Q: What does SevenNet-0 (machine-learned potential) give for the (010) surface of orthorhombic AgTlTe (silver thallium telluride) (Pnma, no. 62) (film 4.9 angstroms in thickness) (remark: doubtful: the cells may differ in a second way, such as a distortion that only some of them made, so their differences needn't come from the stated change)?
A: The E_surf is 0.15 J m⁻².

Q: What does HSE06@PBE give for the (010) surface of M'-yttrium tantalate (P2/c, no. 13) (film 11.1 angstroms in thickness)?
A: The ionization energy is 8.79 eV.

Task: estimate the DFT-PBEsol result for Al3AsP2O12 (C2).
Answer: enthalpy of mixing ΔH_mix from the P3121 end members AlAsO4 and AlPO4 0.954 meV/atom

Q: What does DFT-PBE give for tetragonal ordered InP0.6As0.4 (I-4m2, no. 119)?
A: The lowest optical phonon frequency at Γ (imaginary shown as negative) is 46.15 1/cm.

Task: estimate the DFT-PBE result for the (11-20) surface of Ni2Cu5 (R-3m) (3.8 Å film).
Answer: E_vac − EF 4.44 eV

Q: What does DFT-r2SCAN give for the (11-20) surface of rhombohedral ordered Mg0.5Zn0.5Se (R3m, no. 160) (film 8.3 angstroms in thickness)?
A: The ionization energy is 6.23 eV.

Task: estimate the r2SCAN+D4 result for trigonal Te (P3121).
Answer: theoretical E_gap (HOMO-LUMO) 0.138 eV

Q: What does r2SCAN+rVV10 give for monoclinic NbWMoS6 (niobium tungsten molybdenum sulfide) (Cm, no. 8)?
A: The electronic DOS in a window of about ±0.2 eV centered on the Fermi energy is 0.307 states/eV per atom.